formula  method  surface formation energy [J m-2]
AlB2-type yttrium diboride(101̄1) surface  r2SCAN  1.80